DFT results

Within MACE-MPA-0 (machine-learned potential), a Cu_{Fe} center (site 1 of 2) in NiFe (Cmmm) (1 in 18) is found to have a substitution energy of 0.14 eV.